monoclinic Ge2Sc2Te5 [Cm, monoclinic], (010) face, 8.8 Å thick
functional: PET-MAD-S 1.6 (machine-learned potential)
E_surf: 0.26 J/m²

monoclinic Co3Ni6Pd [P21/m, monoclinic], (010) face, 5.2 Å thick
functional: GGA-PBEsol
total magnetic moment per atom: 1.01 μ_B/atom